Calculated properties

Nb$_2$Fe$_3$Al in P6$_3$/mmc, hexagonal by r²SCAN+SOC => orbital moment μ$_L$ of Nb for spins parallel to the c axis 0.001 μB, orbital moment μ$_L$ of Fe for spins parallel to the c axis 0.047 μB, m$_{orb}$(Fe) for M ∥ a 0.051 μB
Ba$_2$AuGa$_4$Ge$_3$ in P$\bar{4}$m2, tetragonal by DFT-r2SCAN => absolute value of eQV_zz/h at the gold nucleus 192 MHz, position of the highest-frequency peak in the gold NQR spectrum 95.8 MHz
CoRh$_2$Ir in I4/mmm, tetragonal by DFT-r2SCAN => EFG tensor eigenvalue V$_{zz}$ for Ir -3.24 ×10²¹ V/m², iridium electric field gradient (EFG) asymmetry parameter 0.27, absolute value of eQV_zz/h at the iridium nucleus 63.9 MHz, position of the highest-frequency peak in the iridium NQR spectrum 32.3 MHz
BaZr4(PO4)6 in R-3, at 300 K by DFT-r2SCAN => phonon frequency at which cumulative κ$_{lat}$ reaches 50% of the total 92 cm-1
NaGdMo$_2$O$_8$ in I$\bar{4}$, tetragonal by r²SCAN+SOC => magnetocrystalline anisotropy constant 0.073 MJ/m³, E$_{MAE}$ 0.070 meV per magnetic atom
Ba$_6$RhO$_2$ in C2/m, monoclinic by r²SCAN+rVV10 => net magnetic moment μ 0.00 μB per atom
C$_4$H$_4$N$_2$NiO$_{10}$V$_4$ in Cmcm, orthorhombic by r²SCAN+rVV10 shifted to the HSE06 gap => direct optical absorption coefficient α at λ = 589 nm 24 per μm
Cr$_4$O$_3$F$_9$ in P1, triclinic by r²SCAN+U shifted to the HSE06 gap => real refractive index (589 nm) 1.92
Ca6SnO8 in Fm-3m, holes by HSE06+SOC => Seebeck coefficient at 600 K and a carrier concentration of 1e+18 cm⁻³ 856 uV/K, Seebeck coefficient at 600 K and a carrier concentration of 1e+19 cm⁻³ 658 uV/K, Seebeck coefficient at 600 K and a carrier concentration of 1e+20 cm⁻³ 460 uV/K, Seebeck coefficient at 600 K and a carrier concentration of 1e+21 cm⁻³ 263 uV/K
Na3Ce2NpSe6 in C2/m by r²SCAN+rVV10 shifted to the HSE06 gap => calculated offset of the absorption onset above the band gap 0.38 eV, direct optical absorption onset E$_{onset}$ at 10 μm⁻¹ 2.94 eV, direct optical absorption coefficient α at λ = 589 nm 0.00 per μm, ideal PCE at 0.5 μm absorber thickness (direct transitions only) 12.2 %
SrLaPt in P4/mmm by DFT-r2SCAN => EFG tensor eigenvalue V$_{zz}$ for Pt -23.1 ×10²¹ V/m², platinum electric field gradient (EFG) asymmetry parameter 0.00
Pb15TiO17 in Pmm2 by r²SCAN+rVV10 => S$_{vib}$(50 K) 175 J/(mol K)